First-principles data

When C on O's site in a stack of monoclinic HfO₂(001) between TiN(111) electrodes (1.4 angstrom from the electrode's outer atomic plane at interface no. 1, bonding partners 2 Hf and 1 Ti, 6.3×10¹³ per square centimetre) is calculated with r²SCAN (remark: one site in one model; the defect moves or rebonds away from this site), the number of electrons transferred from the defect to the electrode (Bader) is -0.76, the nearest-neighbour distance of the C atom (C–Ti) is 2.080 Å and the Bader charge of the C atom is -2.05 e.
We ran LAK on O interstitial in an electrode/dielectric/electrode stack of (001)-oriented monoclinic HfO₂ between Ti₃AlC(001) (7.5×10¹³ defects/cm² in monoclinic HfO₂, 4.7 Å from the electrode's outermost atomic layer at interface 1) (remark: one site in one model; the defect moves or rebonds away from this site) and found that its number of electrons transferred from the defect to the electrode (Bader) is -0.89 and its Bader charge of the O atom is -1.40 e.